First-principles data

compound, space group, system, method, remark, result
rhombohedral IrAgCo6Ta2Nb2, R3m, 1/1 superlattice, GGA-PBEsol, -, D(E) averaged from about 0.4 eV below to about 0.4 eV above EF 1.361 states/eV per atom
tetragonal GaAlV6, P-4m2, 2/2 superlattice, PET-OMat-S (machine-learned potential), -, enthalpy of formation -0.16 eV atom⁻¹
tetragonal Ga6CdLiCa2, P-4m2, 1/1 superlattice, PET-MAD-S 1.6 (machine-learned potential), -, enthalpy of formation -0.43 eV atom⁻¹
orthorhombic Al2Ni2Pd2TiHf, Pmn21, 2/2 superlattice, MACE-MPA-0 (machine-learned potential), doubtful: it relaxed to a cell whose proportions differ from the given one's by over 8%, enthalpy of formation -0.68 eV atom⁻¹
monoclinic CrTiLi2Se4, P2/m, -, MACE-MPA-0 (machine-learned potential), -, average volume per atom 19.0 Å3/atom
VRh3, Pm-3m, -, HSE, -, D(E) averaged from about 0.4 eV below to about 0.4 eV above EF 0.429 states/eV per atom
orthorhombic Cu2As2SeS, Pmc21, 1/1 superlattice, AM05, -, D(E) averaged from about 0.4 eV below to about 0.4 eV above EF 0.101 states/eV per atom
orthorhombic AuHgCuLa, Amm2, 1/1 superlattice, PET-MAD-S 1.6 (machine-learned potential), -, θD^el 134.2 K